First-principles data

MgZr2C (No. 160) | DFT (r2SCAN) | formation enthalpy: -0.56 eV atom⁻¹
HfZrSi (No. 194) | DFT (PBEsol) | formation enthalpy: -0.62 eV atom⁻¹
Ta2TiN3 (No. 194) | r²SCAN+SOC | formation enthalpy: -1.25 eV atom⁻¹
MgZnGeO4 (No. 74) | DFT (PBEsol) | formation enthalpy: -1.98 eV atom⁻¹
vacancy-ordered double perovskite rubidium hexachlorotitanate (No. 225) | r²SCAN+SOC | formation enthalpy: -2.12 eV atom⁻¹ [lab value: formation enthalpy = -1767 kJ/mol, or -2.035 eV/atom]
GaAlB2P4 (No. 38) | DFT (PBEsol) | formation enthalpy: -0.23 eV atom⁻¹
Zn2Sn3O8 (No. 12) | MACE-MPA-0 (machine-learned potential) | formation enthalpy: -1.66 eV atom⁻¹
Al5N2PAs2 (No. 160) | hybrid DFT (HSE06) | formation enthalpy: -0.57 eV atom⁻¹
Al3As3Si3SeS2 (No. 157) | PBEsol+D3(BJ) | formation enthalpy: -0.41 eV atom⁻¹
Sc4ZrTiIn6 (No. 139) | hybrid DFT (HSE06) | formation enthalpy: -0.47 eV atom⁻¹
ScCd2BiO6 (R3) | DFT-LDA (remark: doubtful: it includes the strain energy of another functional's geometry) | formation enthalpy: -1.94 eV atom⁻¹
MgYPt4 (No. 216) | DFT (r2SCAN) | formation enthalpy: -0.98 eV atom⁻¹
MgZnAl (P-62m) | WC | formation enthalpy: -0.06 eV atom⁻¹
Cd3Mg3Se5Te (No. 156) | DFT (r2SCAN) | formation enthalpy: -1.04 eV atom⁻¹
Cd3HgSe3Te (Cm) | DFT (PBEsol) | formation enthalpy: -0.43 eV atom⁻¹
La3Tl3Se2STe3 (Cm) | hybrid DFT (HSE06) | formation enthalpy: -1.49 eV atom⁻¹